Computed values

Formula  Space group  Method  Result
TiSiO4  P2  MACE-MPA-0+D3(BJ) (machine-learned potential)  lowest optical phonon frequency at Γ (imaginary shown as negative) 45.43 cm^-1
ordered Ta$_{0.4}$Nb$_{0.6}$P  C2/m  PBEsol  electronic DOS in a window of about ±0.2 eV centered on the Fermi energy 0.636 states/eV per atom